| Formula | Space group | Method | Remark | Energy relative to the Pnma phase [meV/atom] |
|---|---|---|---|---|
| HgO (mercury monoxide) | P6_3mc, No. 186 | RPA@r2SCAN | doubtful: it includes the strain energy of another functional's geometry | 145.5 |